When tetrakis(dimethylamido)hafnium adsorbed on a full inhibitor layer of aniline (bound by aniline + OH* → C6H6N* + H2O; 3.6 per nm²) on (0001) surface of wurtzite CoO bearing 5.7 bridging OH groups per square nanometre, representing cobalt native oxide (10 Pa gas pressure, 1.40 nm² cell) is calculated with transition-state theory on optB88-vdW//r²SCAN+rVV10 (remark: not checked against measurements; this method nearly closes the oxide's gap; with estimated vibrations), the base-10 logarithm of the equilibrium fractional coverage of the intact adsorbate at 250 °C, without reactions is -6.2.
We ran HSE06 on r²SCAN geometries on a Ga atom (bonded to 4 O; 3.69 Å from the defect) at an O vacancy (charge 0; the missing O was bonded to 1 In, 1 Ga and 2 Zn; nearest metals Ga at 1.7 Å, Zn at 1.7 Å, In at 2.6 Å, Zn at 2.8 Å and Ga at 3.7 Å) in amorphous InGaZnO4 quenched at 3 K/ps (remark: such values missed their lab check; a learned potential made the glass) and found that its C_Q(⁷¹Ga) is 5.7 MHz.
When the S PKA in WS2 (2H polytype, bonded to 3 W, 150-atom cell at 0 K, at r2SCAN+rVV10's lattice, kicked about 3° off the line of one of its bonds, towards that neighbour, 3° from pointing at a bonded neighbour, 47° from the c axis, on a line that passes 0.1 Å from the W atom 2.4 Å ahead, one trajectory after a recoil of 17.2 eV) is calculated with r²SCAN (remark: not checked against measurements), the stored energy E_stored of the displacement damage after structural relaxation is 6.59 eV.
When a surface Hf atom (bonded to 4 F and 4 O; 2.2 Å below the adsorbate-free surface's top heavy atom; one of 2 alike) beside reacted HfI4 (split into HfI3 (on F) and I (on Hf)) on fluorinated monoclinic HfO2(-111) surface (18.3 F/nm²) (surface concentration Γ = 0.76 nm⁻²) is calculated with r²SCAN on r²SCAN+rVV10 geometries (remark: the surface is metastable, as it has a lower form; other products may be lower; less sure, as electrons probably drifted into a level that the hole pulls down), the final-state Bader charge of Hf, including the core-hole charge is 2.81 e.
When a nearest-neighbor H_i–B_Si pair in alpha-quartz SiO2 (charge +1, spin 1/2, about C1 symmetry, nucleus: O with 1 B at 1.48 Å and 1 Si at 1.71 Å, with the most spin) is calculated with DD-PBE0 on HSE06 geometries (remark: HSE06, which gave the structure, may spread the hole too far), the isotropic hyperfine parameter a for ¹⁷O is -64.0 MHz, the anisotropic part b of the ¹⁷O hyperfine interaction (A∥ = a_iso + 2b) is -115 MHz, the CQ(¹⁷O) is 11.1 MHz and the Voronoi spin population of the atom is 0.718 electrons.
When the sublimation Zn2(C9H18NO)2(Et)2(s) → Zn2(C9H18NO)2(Et)2(g) (C9H18NO has SMILES CC1(C)CCCC(C)(C)N1[O-]) (molecular crystal, space group C2/c, Z = 2 in the primitive cell) is calculated with r²SCAN-D4//rev-vdW-DF2 (remark: the same calculation in rev-vdW-DF2 missed its lab check on differences between like compounds), the sublimation energy excluding zero-point and thermal contributions is 129.2 kJ/mol, the heat of sublimation at 298 K (approximated as static energy − 2RT) is 124.2 kJ/mol and the D4 London dispersion contribution to the sublimation energy (no vibrations) is 93.9 kJ/mol.
We ran HSE06 on r²SCAN+rVV10 geometries on a freestanding Hf0.5Zr0.5O2 membrane with (100) faces and 3 cation layers, derived from the tetragonal P42/nmc polymorph (Miller indices referred to a 3.6 × 3.6 × 5.2 Å cell, alternating Hf and Zr planes, clean surface) (remark: not checked against measurements; the film left that phase as it relaxed, and what it became depends on the search; the k-mesh can miss a band edge) and found that its E_vac − E_VBM at the surface with the higher E_vac is 7.76 eV, its ionization energy of the surface with the lower vacuum level is 7.65 eV, its electron affinity of the surface with the higher vacuum level is 2.64 eV, its lower-vacuum-level-side electron affinity is 2.54 eV and its theoretical bandgap (counting any surface states) is 5.11 eV.
We ran r²SCAN+rVV10 on MoO2Cl2 adsorbed on Cl-terminated Si(111), with one Cl on each top Si atom (molecular adsorption, coverage 0.87 nm⁻²) and found that its shortest nonbonded Mo···Cl distance between adsorbate Mo and surface Cl is 4.13 Å, its largest-magnitude change in Mo-O bond length on adsorption (signed) is 0.002 Å and its largest-magnitude change in Mo-Cl bond length on adsorption (signed) is 0.001 Å.
When gaseous TaMeCl⁺ (triplet, cation of: chloro(methyl)tantalum) is calculated with ωB97X-D3(BJ), the interatomic distance d(Ta-C) is 2.059 Å, the interatomic distance d(Ta-Cl) is 2.200 Å and the bond angle ∠(C–Ta–Cl) is 115 deg.
When the band of the Si-H stretch of SiH2 bonded to Cl and O (2 modes per cell) at the reacting site after the step O-H* + SiH2Cl2 → O-SiH2Cl* + HCl on (0001)-oriented α-Al2O3 with a hydroxylated surface (15.3 bridging OH sites/nm²) (simulation cell of 1.4 nm²) is calculated with GGA-PBEsol (remark: not checked against measurements; the product may have lower forms), the infrared intensity per cell for polarization perpendicular to the surface is 4.0 km/mol.
We ran RPBE on r²SCAN geometries on interstitial Nb in amorphous WN (relaxed from the largest voids, site-averaged) (remark: the same calculation in r2SCAN missed its lab check; a learned potential made the glass; single hops understate the barrier to diffusion) and found that its single-hop diffusion barrier, easiest hop is 1.29 eV and its solution energy at the transition state of the lowest-barrier hop (bulk Nb reference) is 0.62 eV.
We ran PBE0-D3(BJ)//ωB97X-D3(BJ) on the gas-phase dissociative ionization e⁻ + SnF4(OH2) → SnF4⁺ + H2O + 2 e⁻ (remark: not checked against measurements) and found that its reaction threshold energy from thermochemistry at 0 K is 14.52 eV.
We ran optB88-vdW//rev-vdW-DF2 on the reaction CH3C(C)CH* → CH3CC* + CH* on Ni(111) (remark: not checked against measurements) and found that its reaction energy at infinite separation of the adsorbed species is 0.02 eV.
We ran harmonic transition-state theory on optB88-vdW//rev-vdW-DF2 on the reaction of adsorbed AlH3F with adsorbed RuF4 to form adsorbed RuHF4 and AlH2F on Ru(0001) (remark: the same calculation in rev-vdW-DF2 missed its lab check on barriers; only an estimate, as no saddle converged) and found that its log10(kf/s⁻¹) at 200 °C, per site at unit coverages is -6.3, its log10(kf/s⁻¹) at 300 °C, per site at unit coverages is -3.0, its log10(kf/s⁻¹) at 400 °C, per site at unit coverages is -0.8 and its log10 of the reverse rate coefficient in s⁻¹ per surface site at 300 °C, for unit coverages of the reacting species is 1.2.
When Cl_As in zinc-blende GaAs (neutral charge state, relaxed off-site Cl, defect density 1e20 cm^-3) is calculated with r²SCAN + T-matrix and Boltzmann transport (remark: this method missed its lab check; rough, as an atom is too loosely held to be harmonic), the phonon thermal conductivity at room temperature with the defect's mass mismatch but unchanged force constants is 39.1 W/mK and the lattice thermal conductivity at room temperature with defect scattering from force-constant changes only is 13.2 W/mK.
When an O atom (bonded to 1 In and 2 Ga at 1.84 to 2.07 Å) (the lower in coupling of 2 such) in amorphous indium-gallium oxide (1:5 In:Ga) (no defects, quench #1) is calculated with r²SCAN (remark: such values missed their lab check; a learned potential made the glass), the electric quadrupole coupling constant C_Q of the O-17 nucleus is 4.77 MHz and the η (EFG) is 0.31.
When BH2F adsorbed on the Rh(211) surface is calculated with rev-vdW-DF2 (remark: some starts fell apart, so it may be short-lived), the d_min(B–Rh), adsorbate B to surface Rh is 2.08 Å, the d_min(H–Rh), adsorbate H to surface Rh is 1.67 Å, the internal B-H bond length of the adsorbate is 1.47 Å and the internal B-F bond length of the adsorbate is 1.33 Å.
When diffusion of the Si self-interstitial along the Σ11 (113)[1-10] symmetric tilt grain boundary in fluorite NiSi2 is calculated with RPBE (remark: not checked against measurements; the defect's lowest form includes an antisite, and might come apart), the segregation energy relative to the same defect in bulk NiSi2 (negative = favourable) is -2.83 eV.
We ran ωB97M-V//ωB97X-D3(BJ) on the gas-phase dissociation GaMe2(Me-amd) → GaMe(Me-amd) + CH3 (Me-amd: N,N'-dimethylacetamidinato) (remark: not checked against measurements) and found that its bond dissociation energy (BDE) at 0 K is 3.33 eV.
We ran r²SCAN on an In atom (bonded to 5 O; 3.93 Å from the defect) at an O vacancy (charge 0; the missing O was bonded to 1 Ga and 2 Zn; nearest metals Zn at 1.6 Å, Ga at 1.6 Å, Zn at 2.2 Å, Zn at 2.6 Å and Ga at 3.3 Å) in amorphous InGaZnO_x (In/Ga/Zn molar ratio 1/3/6) (remark: not checked against measurements; a learned potential made the glass; with the core hole its sign may differ) and found that its initial-state In 1s core-level binding energy shift relative to the In average in the defect-free film is -0.07 eV and its In 1s binding energy shift in the initial-state approximation, relative to the same atom without the defect is -0.02 eV.
We ran optB88-vdW//rev-vdW-DF2 on the dissociation of adsorbed SiCl4 into adsorbed SiCl3 and Cl on Mo(321) (remark: not checked against measurements) and found that its reaction energy at infinite separation of the adsorbed species is -2.28 eV.
When SiCl3CH3 adsorbed on Si-terminated Mo5Si3(110) is calculated with detailed balance with unit sticking on rev-vdW-DF2 (remark: this method missed its lab check on binding energies), the log10 of the desorption rate constant in s⁻¹ at 200 °C is 12.2, the log10 of the desorption rate constant in s⁻¹ at 300 °C is 12.8 and the log10 of the desorption rate constant in s⁻¹ at 400 °C is 13.2.
We ran r²SCAN on Ni solute at the Σ9(221)[1-10] STGB in fcc Cu (solute swapped for a Cu atom 1.6 Å from the plane of the boundary, one per 0.77 nm² of boundary area) (remark: this method missed its lab check) and found that its solute segregation energy, referenced to a substitutional site in bulk Cu (negative values favour segregation) is 0.08 eV.
When a peroxide-type STH defect (q = +2) in a-InGaZnO (In/Ga/Zn = 1/4/1) (within a few Å of a VBM O site, initial bond lengths: O–Ga 1.82 and 1.91 Å, O–In 2.10 Å) is calculated with DD-PBE0 (remark: a learned potential made the glass; not checked against measurements, and a related check on crystals missed; a single hole may be bound too weakly; one site in one model; includes a lasting rearrangement of the glass), the (+2/+1) defect level below the bottom of the conduction band is 1.90 eV and the (+2/+1) defect level above the top of the valence band is 2.26 eV.
We ran ωB97X-D3(BJ) on gaseous ZnCpMe (name: (cyclopentadienyl)(methyl)zinc) and found that its zero-point energy EZP is 3.253 eV.
We ran rev-vdW-DF2 on SiHI2 adsorbed on Si-terminated tetragonal MoSi2(112) precovered with 16.9 Si per nm² (1.24 nm² cell) (remark: this method missed its lab check on clean surfaces; the surface itself rearranges; the layer rearranges into a lower form than its reference; an adsorbed state may be short-lived; the layer has a lower arrangement that the search missed) and found that its shift in adsorption energy vs. the clean surface (positive if weaker) is -0.02 eV.
We ran rev-vdW-DF2 on SiBr2I2 on the Si-terminated (10-12) surface of TaSi2 (remark: this method missed its lab check on binding energies) and found that its Gibbs adsorption energy within the harmonic approximation at 200 °C and 10 Pa is 0.70 eV, its Gibbs adsorption energy within the harmonic approximation at 300 °C and 10 Pa is 0.97 eV and its Gibbs adsorption energy within the harmonic approximation at 400 °C and 10 Pa is 1.23 eV.
When the gas-phase abstraction CuCl + H → Cu + HCl is calculated with CCSD(T)//ωB97X-D3(BJ) (remark: the same calculation in ωB97M-V missed its lab check on activation energies; a large T1 diagnostic; its basis overbinds saddles with such heavy atoms, so the barrier is probably too low), the activation enthalpy at 298 K relative to the separated reactants on the doublet surface is -36.2 kJ/mol.
When Vac_N in sinoite (Si2N2O) (charge state -2, total spin 1/2, approximate point group C1) is calculated with HSE, the total spin-up minus spin-down population of the N atoms is 0.21 electrons, the total spin-up minus spin-down population of the O atoms is 0.11 electrons and the total spin-up minus spin-down population of the Si atoms is 0.68 electrons.
When a Ga atom (bonded to 4 O; 3.52 Å from the defect) at interstitial H (charge -1; as a hydroxyl; nearest metals Ga at 2.6 Å, Ga at 2.6 Å, Ga at 2.8 Å, Ga at 2.9 Å and Ga at 3.1 Å) in amorphous Ga2O3 is calculated with r²SCAN (remark: not checked against measurements; a learned potential made the glass; metals trap two of the electrons, and in HSE06 such forms are almost never as stable as charge +1; includes a lasting rearrangement of the glass; without the cell's charged background, about 0.2 eV higher per unit of positive charge; with the core hole its sign may differ), the initial-state Ga 1s core-level binding energy shift relative to the Ga average in the defect-free film is -0.03 eV and the Ga 1s binding energy shift in the initial-state approximation, relative to the same atom without the defect is 0.08 eV.
When wurtzite AlN co-doped with Mg (16.7% of cation sites) and Ti (16.7% of cation sites) ((0001) film, -2% epitaxial strain, one Al32Mg8Ti8N48 SQS supercell) is calculated with r²SCAN+rVV10, the mass density ρ is 3.402 g cm⁻³, the effective polar phonon wavenumber perpendicular to c is 650 cm^-1 and the effective polar-mode frequency along the c-axis is 583 cm^-1.
We ran LAK + Boltzmann transport with a constant mean free path on CaNiN (P4_2/mmc) (r2SCAN-optimized geometry) (remark: not checked against measurements) and found that its transverse orbital magnetoresistance ratio averaged over three axes for field times mean free path of 100 T nm is 0.92 %, its transverse orbital magnetoresistance ratio averaged over three axes for field times mean free path of 1000 T nm is 28 %, its relative resistivity change from orbital motion in a longitudinal magnetic field, averaged over three axes at Bℓ = 100 T nm is 0.42 % and its relative resistivity change from orbital motion in a longitudinal magnetic field, averaged over three axes at Bℓ = 1000 T nm is 4.7 %.